DFT results

| compound | space group | theory | result |
|---|---|---|---|
| CaPd2Si2 | No. 129 | r2SCAN | ρλ product along the least favorable axis 27.5 ×10⁻¹⁶ Ω m² |
| Cu2ReCl6 | R-3 | r2SCAN+rVV10 | m*_DOS (electrons) 3.7 m_e; effective DOS Nc (T = 300 K) 1.8e+20 cm^-3; separation between the lowest conduction band and the next one of the same spin 0.12 eV; hole effective mass mh* 4.0 m_e; hole DOS mass mdh 4.9 m_e; hole effective density of states (Nv) at 300 K 2.7e+20 cm^-3 |
| L21 Co2NbGa | - | r2SCAN | C11 293 GPa; C12 163 GPa; C44 132 GPa |
| Mg2CoIrAs2 | No. 72 | r2SCAN | mean Mg Bader volume 6.0 Å^3; mean Co Bader volume 12.9 Å^3; mean Ir Bader volume 21.6 Å^3; mean As Bader volume 25.7 Å^3 |
| Cs2KPbF8 | No. 10 | r2SCAN | smallest fluorine–fluorine separation d_min 1.96 Å; closest Pb–F contact distance 2.07 Å; closest K–F contact distance 2.65 Å; closest Cs–F contact distance 2.89 Å |
| Mg12PdIn3 | P4/mmm | r2SCAN | Re(ε) at 633 nm -27; ε2 at 633 nm 14 |
| MnSn5Se6 | No. 12 | r2SCAN+rVV10 | calculated smallest direct gap 0.42 eV; calculated Eg (with SOC) 0.24 eV |
| MgNiSnO(PO4)2 | No. 62 | r2SCAN+U | atomic volume 12.2 Å³/atom |
| SrAg9Bi2 | No. 166 | r2SCAN | reflectance at a wavelength of 450 nm 52 %; reflectance at a wavelength of 550 nm 63 %; reflectance at a wavelength of 633 nm 69 %; reflectance at a wavelength of 650 nm 70 % |
| CoSc2O4 | No. 227 | r2SCAN+U | highest spin moment in any atom-centred sphere 2.56 μB |
| Nb12PdGa3 | Pmmm | r2SCAN | unscreened plasma energy of the conduction electrons 2.95 eV; smallest principal Drude plasma energy ħω_p 2.44 eV; lowest volume plasmon energy Ep 19.58 eV; localised surface plasmon Q factor (−ε1/ε2) for 633 nm light 0.25; total solar absorptance of an opaque surface 34 %; VLT (10 nm film) 17 % |
| PuHI2 | No. 160 | r2SCAN+rVV10 | highest spin moment in any atom-centred sphere 4.42 μB |
| Ag2Zn(CO3)2 | No. 148 | HSE06 | calculated smallest direct gap 3.56 eV; calculated Eg (with SOC) 3.11 eV |
| Mg3Ag4In2 | P-3m1 | r2SCAN | Ag 4d PDOS at EF (states/eV/Ag atom) 0.028; In 5s PDOS at EF (states/eV/In atom) 0.051; In 5p PDOS at EF (states/eV/In atom) 0.43 |
| HfFeNi4 | No. 216 | r2SCAN | total magnetic moment per atom 0.69 μ_B/atom |
| NiAu2(NH3)2(CN)4 | No. 15 | r2SCAN+rVV10 shifted to the HSE06 gap | calculated E_onset − Eg 0.00 eV; threshold energy for direct absorption of 10 per micrometer 2.28 eV; direct-transition absorption coefficient α(589 nm) 0.00 per μm; ideal solar cell efficiency η (thickness L = 0.5 μm, direct absorption) 18.5 % |
| Sc8CSe4S3 | No. 166 | r2SCAN | principal component of the electric field gradient at the carbon site -0.01 ×10²¹ V/m²; principal component of the electric field gradient at the sulfur site -1.21 ×10²¹ V/m²; EFG asymmetry (S) 0.72; magnitude of the S quadrupole coupling constant 2.03 MHz; highest-frequency S NQR line 1.10 MHz |
| CeTeSe | No. 71 | r2SCAN+rVV10 | ρλ product along the least favorable axis 388 ×10⁻¹⁶ Ω m²; degree of spin polarization of the current -55 % |
| C24H28N2 | P-1 | r2SCAN+rVV10 | C45 -1.9 GPa; C46 -0.3 GPa; C56 0.6 GPa |
| CsClO2 | No. 63 | HSE06 | calculated VBM–CBM gap 4.16 eV |
| CuPtPSe2 | Cmc21 | r2SCAN | atomic volume 18.5 Å³/atom |
| Ta2RhC | No. 166 | r2SCAN | atomic volume 13.8 Å³/atom |
| SrZnVF6 | No. 149 | r2SCAN+U | heat of formation -3.26 eV/atom |
| Mg3Pd4Zn | I4/mmm | r2SCAN | free-carrier plasma frequency 7.06 eV; square root of the mean-square Fermi velocity 9.87 ×10⁵ m/s; resistivity–mean free path product (ρλ) 10.1 ×10⁻¹⁶ Ω m²; min. plasma freq. 5.54 eV; ωp,max 7.71 eV; resistivity–mean free path product along the best axis 8.33 ×10⁻¹⁶ Ω m² |